We ran LDA on the (110) surface of NiH (Fm-3m) (11.7 Å film) and found that its electronic DOS in a window of about ±0.2 eV centered on the Fermi energy is 0.530 states/eV per atom.

We ran AM05 on the ZrGe(001) surface (Pnma) (10.8 Å thin film) and found that its electronic DOS in a window of about ±0.2 eV centered on the Fermi energy is 0.523 states/eV per atom.

When a (001) film of NiP2 (about 14 Å thick, with Se for the outermost P) is calculated with r²SCAN, the electronic DOS in a window of about ±0.2 eV centered on the Fermi energy is 0.335 states/eV per atom.

When the fluorite-type TiH2(111) surface (12.8 Å thin film) is calculated with PBE, the electronic DOS in a window of about ±0.2 eV centered on the Fermi energy is 0.715 states/eV per atom.

When PdSn4 (Ccce) is calculated with r²SCAN, the electronic DOS in a window of about ±0.2 eV centered on the Fermi energy is 0.317 states/eV per atom.

When the (010) surface of TaWMo (Fmm2) (9.2 Å film) is calculated with PBE, the electronic DOS in a window of about ±0.2 eV centered on the Fermi energy is 0.738 states/eV per atom.

When the TiAl3-type VPt3(100) surface (3.8 Å thin film) is calculated with PBE, the electronic DOS in a window of about ±0.2 eV centered on the Fermi energy is 1.181 states/eV per atom, the spin polarization around the Fermi energy is 31.11 % and the largest atomic spin magnetic moment is 0.874 μB.

When an isolated sheet of NbWMo2S8 (Pm) (2 monolayers) is calculated with r²SCAN, the electronic DOS in a window of about ±0.2 eV centered on the Fermi energy is 0.290 states/eV per atom.

We ran PW91+SOC on B2 HfRu (Pm-3m) and found that its electronic DOS in a window of about ±0.2 eV centered on the Fermi energy is 0.237 states/eV per atom and its Fermi-surface average of vF is 7.102 10⁵ m/s.

When SnGe2 (P3m1) is calculated with r²SCAN, the electronic DOS in a window of about ±0.2 eV centered on the Fermi energy is 0.036 states/eV per atom.

When D019 Zr3Al is calculated with rSCAN, the electronic DOS in a window of about ±0.2 eV centered on the Fermi energy is 0.789 states/eV per atom.

We ran PBE on the 4H-Ag(0001) surface (16.7 Å thin film) and found that its electronic DOS in a window of about ±0.2 eV centered on the Fermi energy is 0.293 states/eV per atom.

We ran PBE on the IrO2(001) surface (P42/mnm) (7.9 Å thin film) and found that its electronic DOS in a window of about ±0.2 eV centered on the Fermi energy is 0.849 states/eV per atom.

When the γ-TiCu(001) surface (11.7 Å thin film) is calculated with WC, the electronic DOS in a window of about ±0.2 eV centered on the Fermi energy is 1.106 states/eV per atom.

When the MgAl4(10-11) surface (R-3m) (10.1 Å thin film) is calculated with LDA (remark: doubtful), the electronic DOS in a window of about ±0.2 eV centered on the Fermi energy is 0.409 states/eV per atom.

When YAuGe (P63mc) is calculated with PBE (remark: doubtful), the electronic DOS in a window of about ±0.2 eV centered on the Fermi energy is 0.147 states/eV per atom.